Computed values

SnSiGe2 (Pmn21) by GFN1-xTB (tight binding) -> volume 25.4 Å³/atom
Cd3HgSTe3 (R3m, #160) by OFR2 -> energy of formation -0.43 eV/atom
RuMoVTa (F-43m, #216) by r2SCAN -> volume 15.0 Å³/atom
BaLiP (P-6m2, #187) by PBEsol -> lowest optical phonon at the zone centre (negative if imaginary) 107.4 cm⁻¹, mean lattice thermal conductivity at 300 K 4.432 W/(m K), lattice thermal conductivity across the c axis at 300 K 4.511 W/(m K), lattice thermal conductivity along the c axis at 300 K 4.272 W/(m K), mean lattice thermal conductivity at 300 K with a single isotope of each element 4.456 W/(m K)
In2Ga4AsP3Sb2 (C2) by PBEsol -> shear modulus (Hill average) 32.79 GPa, Young's modulus (Hill average) 83.69 GPa, Poisson's ratio (Hill average) 0.276, Vickers hardness (empirical estimate) 4.952 GPa, longitudinal speed of sound in a polycrystal 4.553 km/s, transverse speed of sound in a polycrystal 2.533 km/s
RuYNaH6 (F-43m, #216) by HSE06 -> calculated smallest direct gap 4.009 eV, shear modulus (Hill average) 49.63 GPa, Young's modulus (Hill average) 120.9 GPa, elastic constant C11 141.0 GPa, elastic constant C12 36.81 GPa, elastic constant C44 48.06 GPa
Ca2Ba2As2O (I4/mmm, #139) by PBEsol (remark: without LO-TO splitting) -> top optical phonon 326 cm-1
CoIrTiGe (I-4m2, #119) by PBEsol -> lowest optical phonon at the zone centre (negative if imaginary) 118.6 cm⁻¹
Al4Rh3Ru (Pmmm, #47) by SevenNet-l3i5 (machine-learned potential) -> shear modulus (Hill average) 68.09 GPa, Young's modulus (Hill average) 183.9 GPa, Poisson's ratio (Hill average) 0.350, longitudinal speed of sound in a polycrystal 6.097 km/s, transverse speed of sound in a polycrystal 2.925 km/s, elastic Debye temperature 411.2 K
GaInSc2O6 (P-3m1, #164) by PBEsol -> energy of formation -2.53 eV/atom
kesterite-type SnCu2MgSe4 by r2SCAN (remark: without LO-TO splitting) -> top optical phonon 284 cm-1
Al3Ru2 (P-3m1), on the lattice of Al3Ni2 by TM -> calculated band gap 0.00 eV
WZrGe2Si2 (P4mm, #99) by r2SCAN -> energy of formation -0.21 eV/atom
Ba2SeH2 (Fmmm, #69) by PBEsol -> static permittivity 13.2
Ti2GeN (R-3m) by vdW-DF3-opt1 -> volume 12.8 Å³/atom
In4NAs3 (Pmm2, #25) by HSE06 -> energy of formation -0.13 eV/atom
GaCuPd2 (P4/mmm, #123) by HSE06 -> density of states within about 0.2 eV of the Fermi level 0.145 states/eV per atom, shear modulus (Hill average) 62.76 GPa, Young's modulus (Hill average) 166.2 GPa, elastic constant C11 230.7 GPa, elastic constant C12 110.9 GPa, elastic constant C13 135.7 GPa
ScHOSe (P21/m, #11) by r2SCAN -> lowest optical phonon at the zone centre (negative if imaginary) 102.9 cm⁻¹, mean electronic relative permittivity 6.324, long-wavelength refractive index (mean over directions) 2.515
SnTiGe2O8 (Imm2, #44), constrained to the HfSnGe2O8 lattice by HSEsol -> calculated band gap 3.00 eV
MgPb3Sn2Te6 (C2/m) by r2SCAN -> hole mass (harmonic mean over directions) 0.127 m_e
Zn3Se2Te (Imm2, #44) by B3LYP -> lowest optical phonon at the zone centre (negative if imaginary) 63.50 cm⁻¹
ScBr2I (P63/mmc, #194), constrained to the TlBr2I lattice by r2SCAN -> mean distance to the nearest neighbour 3.215 Å, mean distance from the Sc site to its 6 nearest neighbours 3.075 Å
Ti2GaN (R-3m), at 20 GPa by optB86b-vdW -> density of states within about 0.2 eV of the Fermi level 0.349 states/eV per atom, mean Fermi velocity 3.801 10⁵ m/s
Fr2AsCl5 (I4mm, #107) by vdW-DF-cx -> energy of formation -1.51 eV/atom